DFT results

Mo5W4 (I4/mmm); DFT-r2SCAN; hyperbolic bandwidth 0.00 eV; CIE 1976 a,b chroma 1; L* value 80.1; a* 1; b* (yellowness/blueness) 0.0; minimum plasma frequency over polarization directions 7.53 eV
monoclinic NbTe2; DFT-r2SCAN; hyperbolic bandwidth 0.00 eV; CIE 1976 a,b chroma 1; L* value 71; a* 0.00; b* (yellowness/blueness) -1; minimum plasma frequency over polarization directions 1.22 eV